Q: What does r2SCAN+rVV10 give for the reaction O-H* + Hf(MeCp)2Me2 → O-Hf(MeCp)2Me* + CH4 (Hf(MeCp)2Me2 = dimethylbis(methylcyclopentadienyl)hafnium) at a full inhibitor layer of butanethiol (bound by BuSH + OH* → C4H9S* + H2O; 3.3 per nm²) on a-HfO2 slab with 6.7 surface OH per nm² (in-plane cell area 1.19 nm²) (remark: a surface atom is drawn up, over an unknown barrier; an unconfirmed saddle; one patch of a glass that a learned potential made)?
A: The reacting H-C distance at the transition state is 1.47 angstrom, the reacting Hf-O distance at the transition state is 2.34 angstrom, the reacting O-H distance at the transition state is 1.12 angstrom and the reacting Hf-C distance at the transition state is 2.47 angstrom.